Computed values

A neutral V_P center in SnRh5YP2 in P4/mmm (supercell size: 36 atoms, reference: pure elements) was studied in PET-OMAD-S (machine-learned potential), where its defect formation enthalpy ΔHf equals 3.48 eV.